optB88-vdW on rev-vdW-DF2 geometries run on uncoated GaN(10-10) substrate, ordered monolayer of the phosphonic acid C2H7O3P (R-PO(OH)2 → RPO3H* + H*, R = ethyl, H* on a surface anion), packing density 3.04 molecules/nm², 1 per supercell (remark: not checked against measurements; protons moved, so the layer isn't quite the equation's product) finished: grafting energy per molecule from the vapour onto the ungrafted surface (favourable when negative) = -5.55 eV
optB88-vdW on rev-vdW-DF2 geometries run on uncoated RuAl(110) substrate, ordered monolayer of the alkyne C6H10 (R-C≡CH → RCC* + ½ H2, R = butyl), packing density 3.99 molecules/nm², 1 per supercell (remark: not checked against measurements; r2SCAN+rVV10's magnetism here may be an artefact) finished: grafting energy per molecule from the vapour onto the ungrafted surface (favourable when negative) = -2.50 eV
r2SCAN+rVV10 on rev-vdW-DF2 geometries run on bare NiAl(110), ordered monolayer of the thiol C6H5F9S (R-SH → RS* + ½ H2, R = 1H,1H,2H,2H-perfluorohexyl), 2.47 molecules per nm², 2 per cell (remark: not checked against measurements) finished: grafting energy per molecule from the vapour onto the ungrafted surface (favourable when negative) = -1.69 eV, work function of the unfunctionalized surface = 4.85 eV
rev-vdW-DF2 run on H-covered diamond(111) with one H per top C site, ordered monolayer of the alkyne C14H26 (C-H* + R-C≡CH → C-CH=CHR*, R = dodecyl), packing density 3.65 molecules/nm², 1 per supercell (remark: not checked against measurements) finished: grafting energy per molecule from the vapour onto the ungrafted surface (favourable when negative) = -2.13 eV, ΔE_rxn per unit area (vs uncoated surface + gas, negative if exothermic) = -7.8 eV/nm²
BEEF-vdW on rev-vdW-DF2 geometries run on (111) face of bare silver, ordered monolayer of the alcohol C10H5F17O (R-OH → RO* + ½ H2, R = 1H,1H,2H,2H-perfluorodecyl), packing density 3.47 molecules/nm², 1 per supercell (remark: not checked against measurements) finished: grafting energy per molecule from the vapour onto the ungrafted surface (favourable when negative) = -0.34 eV, work function of the unfunctionalized surface = 4.68 eV
rev-vdW-DF2 run on (110) face of bare niobium, ordered monolayer of the amine C8H19N (R-NH2 → RNH2*, R = octyl), packing density 3.72 molecules/nm², 2 per supercell (remark: not checked against measurements) finished: grafting energy per molecule from the vapour onto the ungrafted surface (favourable when negative) = -1.55 eV, ΔE_rxn per unit area (vs uncoated surface + gas, negative if exothermic) = -5.8 eV/nm², work function of the unfunctionalized surface = 4.68 eV
optB88-vdW on rev-vdW-DF2 geometries run on bare ZrN(100), ordered monolayer of the thiol C12H26S (R-SH → RS* + ½ H2, R = dodecyl), 3.82 molecules per nm², 2 per cell (remark: not checked against measurements) finished: grafting energy per molecule from the vapour onto the ungrafted surface (favourable when negative) = -3.37 eV
BEEF-vdW on rev-vdW-DF2 geometries run on (111) face of bare nickel, ordered monolayer of the amine C10H6F17N (R-NH2 → RNH2*, R = 1H,1H,2H,2H-perfluorodecyl), packing density 3.21 molecules/nm², 1 per supercell (remark: not checked against measurements) finished: grafting energy per molecule from the vapour onto the ungrafted surface (favourable when negative) = -1.38 eV, work function of the unfunctionalized surface = 5.28 eV
optB88-vdW on rev-vdW-DF2 geometries run on (111) face of bare platinum, ordered monolayer of the alkyne C20H38 (R-C≡CH → RCC* + ½ H2, R = octadecyl), packing density 3.75 molecules/nm², 1 per supercell (remark: not checked against measurements) finished: grafting energy per molecule from the vapour onto the ungrafted surface (favourable when negative) = -3.19 eV
BEEF-vdW on rev-vdW-DF2 geometries run on bare W(110), ordered monolayer of the phosphonic acid C11H23O3P (R-PO(OH)2 → RPO3H* + ½ H2, R = undec-10-enyl), 3.54 molecules per nm², 1 per cell (remark: not checked against measurements) finished: grafting energy per molecule from the vapour onto the ungrafted surface (favourable when negative) = -2.90 eV, work function of the unfunctionalized surface = 5.05 eV
rev-vdW-DF2 run on bare rutile TiO2(110), ordered monolayer of the thiol C11H24S (R-SH → RS* + H*, R = undecyl, H* on a surface anion), 3.49 molecules per nm², 2 per cell (remark: not checked against measurements; sensitive to the slab's thickness; protons moved, so the layer isn't quite the equation's product) finished: grafting energy per molecule from the vapour onto the ungrafted surface (favourable when negative) = -1.63 eV, ΔE_rxn per unit area (vs uncoated surface + gas, negative if exothermic) = -5.7 eV/nm²
r2SCAN+rVV10 on rev-vdW-DF2 geometries run on bare α-Al2O3(1-102), ordered monolayer of the carboxylic acid C13H26O2 (R-COOH → RCOO* + H*, R = dodecyl, H* on a surface anion), 2.74 molecules per nm², 2 per cell (remark: not checked against measurements) finished: grafting energy per molecule from the vapour onto the ungrafted surface (favourable when negative) = -4.04 eV
rev-vdW-DF2 run on bare Ta(110), ordered monolayer of the sulfonic acid C10H5F17O3S (R-SO3H → RSO3* + ½ H2, R = 1H,1H,2H,2H-perfluorodecyl), 3.26 molecules per nm², 1 per cell (remark: not checked against measurements) finished: grafting energy per molecule from the vapour onto the ungrafted surface (favourable when negative) = -3.23 eV, ΔE_rxn per unit area (vs uncoated surface + gas, negative if exothermic) = -10.5 eV/nm², work function of the unfunctionalized surface = 5.00 eV
rev-vdW-DF2 run on (111) face of bare rhodium, ordered monolayer of the phosphonic acid C4H11O3P (R-PO(OH)2 → RPO3H* + ½ H2, R = butyl), packing density 4.02 molecules/nm², 1 per supercell (remark: not checked against measurements) finished: grafting energy per molecule from the vapour onto the ungrafted surface (favourable when negative) = -1.75 eV, ΔE_rxn per unit area (vs uncoated surface + gas, negative if exothermic) = -7.0 eV/nm², work function of the unfunctionalized surface = 5.46 eV
rev-vdW-DF2 run on bare tetragonal SrTiO3(001), TiO2-ended, ordered monolayer of the carboxylic acid C19H38O2 (R-COOH → RCOO* + H*, R = octadecyl, H* on a surface anion), 3.3 molecules per nm², 1 per cell (remark: not checked against measurements) finished: grafting energy per molecule from the vapour onto the ungrafted surface (favourable when negative) = -3.64 eV, ΔE_rxn per unit area (vs uncoated surface + gas, negative if exothermic) = -12.0 eV/nm²
BEEF-vdW on rev-vdW-DF2 geometries run on Si(111), with one OH on each top Si atom, ordered monolayer of the aminosilane C16H37NSi (O-H* + R-SiMe2(NMe2) → O-SiMe2R* + HNMe2, R = dodecyl), packing density 2.23 molecules/nm², 2 per supercell (remark: not checked against measurements) finished: grafting energy per molecule from the vapour onto the ungrafted surface (favourable when negative) = -1.36 eV
r2SCAN+rVV10 on rev-vdW-DF2 geometries run on uncoated AlN(10-10) substrate, ordered monolayer of the amine C4H11N (R-NH2 → RNH2*, R = butyl), packing density 4.32 molecules/nm², 2 per supercell (remark: not checked against measurements; protons moved, so the layer isn't quite the equation's product) finished: grafting energy per molecule from the vapour onto the ungrafted surface (favourable when negative) = -2.85 eV
rev-vdW-DF2 run on (0001) face of bare rhenium, ordered monolayer of the phosphonic acid C8H19O3P (R-PO(OH)2 → RPO3H* + ½ H2, R = octyl), packing density 5.08 molecules/nm², 1 per supercell (remark: not checked against measurements) finished: grafting energy per molecule from the vapour onto the ungrafted surface (favourable when negative) = -2.90 eV, ΔE_rxn per unit area (vs uncoated surface + gas, negative if exothermic) = -14.7 eV/nm², work function of the unfunctionalized surface = 5.29 eV
BEEF-vdW on rev-vdW-DF2 geometries run on pristine (001) facet of monoclinic-phase ZrO2, ordered monolayer of the alcohol C8H18O (R-OH → RO* + H*, R = octyl, H* on a surface anion), packing density 3.73 molecules/nm², 1 per supercell (remark: not checked against measurements; the surface may rebuild to a lower form) finished: grafting energy per molecule from the vapour onto the ungrafted surface (favourable when negative) = -1.84 eV
r2SCAN+rVV10 on rev-vdW-DF2 geometries run on bare WC(0001), ending in W, ordered monolayer of the phosphonic acid C4H11O3P (R-PO(OH)2 → RPO3H* + ½ H2, R = butyl), packing density 4.55 molecules/nm², 1 per supercell (remark: not checked against measurements) finished: grafting energy per molecule from the vapour onto the ungrafted surface (favourable when negative) = -3.25 eV, work function of the unfunctionalized surface = 5.15 eV
BEEF-vdW on rev-vdW-DF2 geometries run on bare Al(111), ordered monolayer of the carboxylic acid C5H10O2 (R-COOH → RCOO* + ½ H2, R = butyl), 4.15 molecules per nm², 2 per cell (remark: not checked against measurements; a thicker slab binds a little more weakly) finished: grafting energy per molecule from the vapour onto the ungrafted surface (favourable when negative) = -1.88 eV
BEEF-vdW on rev-vdW-DF2 geometries run on bare Pd(111), ordered monolayer of the phosphonic acid C12H27O3P (R-PO(OH)2 → RPO3H* + ½ H2, R = dodecyl), 5.09 molecules per nm², 1 per cell (remark: not checked against measurements; r2SCAN+rVV10's magnetism here may be an artefact) finished: grafting energy per molecule from the vapour onto the ungrafted surface (favourable when negative) = -0.77 eV, work function of the unfunctionalized surface = 5.48 eV
BEEF-vdW on rev-vdW-DF2 geometries run on α-quartz SiO2(0001) surface with a geminal silanol density of 9.7 nm⁻², ordered monolayer of the silanetriol C7H10O3Si (O-H* + R-Si(OH)3 → O-Si(OH)2R* + H2O, R = benzyl), packing density 3.25 molecules/nm², 2 per supercell (remark: not checked against measurements; the silanes aren't cross-linked) finished: grafting energy per molecule from the vapour onto the ungrafted surface (favourable when negative) = -0.44 eV
rev-vdW-DF2 run on uncoated MgO(100) substrate, ordered monolayer of the carboxylic acid C13H26O2 (R-COOH → RCOO* + H*, R = dodecyl, H* on a surface anion), packing density 4.55 molecules/nm², 2 per supercell (remark: not checked against measurements) finished: grafting energy per molecule from the vapour onto the ungrafted surface (favourable when negative) = -2.41 eV, ΔE_rxn per unit area (vs uncoated surface + gas, negative if exothermic) = -10.9 eV/nm²
r2SCAN+rVV10 on rev-vdW-DF2 geometries run on (111) face of bare iridium, ordered monolayer of the thiol C6H5F9S (R-SH → RS* + ½ H2, R = 1H,1H,2H,2H-perfluorohexyl), packing density 2.62 molecules/nm², 1 per supercell (remark: not checked against measurements; a thicker slab probably binds a little more strongly) finished: grafting energy per molecule from the vapour onto the ungrafted surface (favourable when negative) = -2.46 eV
rev-vdW-DF2 run on pristine (001) facet of monoclinic-phase HfO2, ordered monolayer of the thiol C11H22S (R-SH → RS* + H*, R = undec-10-enyl, H* on a surface anion), packing density 2.53 molecules/nm², 2 per supercell (remark: not checked against measurements; the surface may rebuild to a lower form; includes a rearrangement of the surface) finished: grafting energy per molecule from the vapour onto the ungrafted surface (favourable when negative) = -2.31 eV, ΔE_rxn per unit area (vs uncoated surface + gas, negative if exothermic) = -5.8 eV/nm²
BEEF-vdW on rev-vdW-DF2 geometries run on bare La2O3(0001) in its hexagonal polymorph, ordered monolayer of the amine C6H7N (R-NH2 → RNH2*, R = phenyl), packing density 3.74 molecules/nm², 2 per supercell (remark: not checked against measurements) finished: grafting energy per molecule from the vapour onto the ungrafted surface (favourable when negative) = -0.73 eV
BEEF-vdW on rev-vdW-DF2 geometries run on (0001) face of bare titanium, ordered monolayer of the phosphonic acid C4H11O3P (R-PO(OH)2 → RPO3H* + ½ H2, R = butyl), packing density 3.85 molecules/nm², 2 per supercell (remark: not checked against measurements; r2SCAN+rVV10's magnetism here may be an artefact; without spin, though the layer may be magnetic) finished: grafting energy per molecule from the vapour onto the ungrafted surface (favourable when negative) = -3.57 eV
r2SCAN+rVV10 on rev-vdW-DF2 geometries run on uncoated TiN(100) substrate, ordered monolayer of the thiol C11H25NS (R-SH → RS* + ½ H2, R = 11-aminoundecyl), packing density 3.74 molecules/nm², 1 per supercell (remark: not checked against measurements) finished: grafting energy per molecule from the vapour onto the ungrafted surface (favourable when negative) = -2.29 eV, work function of the unfunctionalized surface = 2.80 eV